cubic TiO₂ (No. 227) / DFT-PBE / mean electronic dielectric constant ε∞: 3.224 / directionally averaged long-wavelength refractive index: 1.796 / optical birefringence (extraordinary minus ordinary): 0.000 [experiment: TiO2 (anatase, I41/amd): refractive index 2.5 (rounded value); TiO2 (rutile, P42/mnm): electronic permittivity 7.33 (low temperature), size of the birefringence 0.287 (mean value)]
orthorhombic HfSn₃O₈ (No. 47), +4.5% (010) biaxial strain / DFT-PBEsol (remark: doubtful) / mean electronic dielectric constant ε∞: 5.095 / directionally averaged long-wavelength refractive index: 2.257